| Compound | Space group | Case | Theory | Remark | Result |
|---|---|---|---|---|---|
| Y₆AlGaSe₄ | C2/m, No. 12 | +1.5% biaxial strain in the (001) plane, other dimensions held | DFT (PBEsol) | - | lowest zone-center optical phonon frequency (negative if imaginary) 79.75 cm-1 |
| Cd₂Hg₂S₃Te | Pc, No. 7 | - | TM | - | directionally averaged hole effective mass (harmonic mean) 0.165 m0 |
| Ti₃MoCuNi | I4/mmm, No. 139 | +2% biaxial strain in the (110) plane, other dimensions held | EAM (force field) | - | lowest zone-center optical phonon frequency (negative if imaginary) 71.46 cm-1 |
| Cd2Mg3S3Se2 | Imm2 | - | HSE06 hybrid DFT | - | electron band mass 0.21 m0 |
| BaCaAg₂As₂ | P3̄m1, No. 164 | - | LDA+SOC | - | incompressibility 64 GPa |
| CdHg2BeTe4 | I-4 | - | DFT (PBEsol) | - | elastic modulus C13 38.15 GPa; elastic modulus C33 61.11 GPa; elastic modulus C44 24.83 GPa; polycrystalline Poisson's ratio ν (Hill average) 0.323; longitudinal wave velocity of the polycrystalline aggregate 3.169 km/s; isotropic aggregate VS 1.619 km/s |
| Ga₄N₃P | P3m1, No. 156 | - | GFN1-xTB (tight binding) | without LO-TO splitting | maximum zone-center phonon frequency (no LO-TO splitting) 463 cm-1 |
| MgMnCo₂ | P4/mmm, No. 123 | -2.25% biaxial strain in the (001) plane | PET-OMat-S (machine-learned potential) | - | lowest zone-center optical phonon frequency (negative if imaginary) 189.1 cm-1 |
| CoCu₂In₂ | P3m1, No. 156 | - | HSE12s | doubtful | largest on-site spin moment 2.046 μB |
| LaAlF6 | R-3 | - | AM05 | - | calculated lowest direct bandgap 6.747 eV |
| NbPt₂ | Immm, No. 71 | - | SCAN | - | formation energy -0.85 eV per atom |
| Cu₂HgPbSe₂Te₂ | Fmm2, No. 42 | - | HSE06 hybrid DFT | - | calculated band gap 0.00 eV |
| Na2PbS2 | P-3m1 | - | WC | - | electron band mass 0.31 m0 |
| La2RhPd | P4/mmm | - | DFT (PBEsol) | - | formation energy -0.66 eV per atom |
| Ga5AlN6 | P31m | - | HSEsol | - | calculated band gap 3.56 eV |
| Pb₅Se₄Te | C2/m, No. 12 | +1.5% uniaxial strain along [001], other dimensions held | DFT (PBEsol) | - | calculated band gap 0.23 eV |
| Ga₂AlAs₃ | I4̄m2, No. 119 | +1% biaxial strain in the (001) plane | DD-RSH-CAM | - | calculated lowest direct bandgap 1.525 eV |
| tetragonal tungstic oxide | P4/ncc, No. 130 | +3% uniaxial strain along [110] | r2SCAN meta-GGA | - | elastic strain energy 9.129 meV atom⁻¹; uniaxial tensile stress (negative in compression) 7.226 GPa |
| Mn2C | Pnnm | - | PBEsol+SOC | - | magnetic moment per atom 1.50 μB/atom |
| IrNiSi₂ | Pmn2₁, No. 31 | - | HSE06 hybrid DFT | - | mean density of states in a window of roughly ±0.2 eV centred on EF 0.114 states/eV per atom |
| Mo₅Al | Cmmm, No. 65 | - | DFT (PBEsol) | - | θD from elastic constants 408.9 K |
| germanium(IV) sulfide | I4̄2d, No. 122 | +2.4% biaxial strain in the (110) plane | HSE06 hybrid DFT | without LO-TO splitting | maximum zone-center phonon frequency (no LO-TO splitting) 405 cm-1 |
| Rh5Pt | P4/mmm | - | HSE06 hybrid DFT | - | cell volume per atom 13.8 Å3/atom |
| Mg₂TiSe₄ | Fd3̄m, No. 227 | at 1.5 GPa | HSE12 | - | calculated band gap 2.52 eV |